Calculated properties

4H-Ge (space group P63/mmc), (0001) surface, 20.0 Å film, hydrogen-capped
functional: GGA-PBE
work function φ: 4.3 eV

TiCu2Al(110) surface (space group P4mm), d_slab = 8.3 Å
functional: GGA-PBEsol
work function φ: 4.1 eV

PtNiGeSi(010) surface (space group P2_1/m), d_slab = 3.5 Å
functional: GGA-PBEsol
work function φ: 4.5 eV

BiTaSe4 (space group Cm), isolated sheet, 2-layer stack
functional: LDA
work function φ: 5.6 eV